Calculated properties

- fully H-covered Si(110) surface (one terminal H per first-layer Si), those unreacted Si-H bonds that were held in place (9 per cell) around the step Si-H* + SiMe3(NMe2) → Si-SiMe3* + HNMe2, 1.3 nm² supercell: finite-field PBEsol (remark: not checked against measurements; the product may have lower forms; each bond is taken as a local mode) total infrared stretching intensity after the reaction step, polarised perpendicular to the surface 57 km/mol
- α-cristobalite SiO2(101) with 4.9 single silanols per nm², those unreacted O-H bonds that were held in place (2 per cell) around the step O-SiMe3* + Si2Cl6 → O-Si(SiCl3)Cl2* + SiMe3Cl (earlier: SiMe3(NMe2) binds at O-H and loses NMe2 as HNMe2; SiCl3 = trichlorosilyl), 1.6 nm² cell: finite-field PBEsol (remark: not checked against measurements; the product may have lower forms; each bond is taken as a local mode) total infrared stretching intensity after the reaction step, polarised perpendicular to the surface 18 km/mol
- (110)-oriented germanium with hydrogen surface termination outside the reaction site, those unreacted Ge-H bonds that were held in place (9 per cell) around the step AsH3(g) → AsH2* + H* (at two bonded surface atoms (bare Ge and bare Ge)), 1.4 nm² supercell: finite-field PBEsol (remark: not checked against measurements; the product may have lower forms; each bond is taken as a local mode) total infrared stretching intensity after the reaction step, polarised perpendicular to the surface 112 km/mol